{"formula": "Mn2FeGe", "sg": "F-43m", "xc": "r2SCAN", "remark": "doubtful", "longitudinal speed of sound in a polycrystal [km/s]": 4.784, "transverse speed of sound in a polycrystal [km/s]": 1.973, "elastic Debye temperature [K]": 285.6}
{"formula": "Mn2Fe2CoPd2Ni", "sg": "Fmmm", "xc": "PBEsol", "longitudinal speed of sound in a polycrystal [km/s]": 5.042, "transverse speed of sound in a polycrystal [km/s]": 2.555, "elastic Debye temperature [K]": 367.8}
{"formula": "Y9Al3SO2", "sg": "P-3m1", "xc": "PBEsol", "longitudinal speed of sound in a polycrystal [km/s]": 5.577, "transverse speed of sound in a polycrystal [km/s]": 3.160, "elastic Debye temperature [K]": 372.4}
{"formula": "CuZnAs", "sg": "F-43m", "xc": "PET-OMAD-S (machine-learned potential)", "longitudinal speed of sound in a polycrystal [km/s]": 3.987, "transverse speed of sound in a polycrystal [km/s]": 1.393, "elastic Debye temperature [K]": 187.8}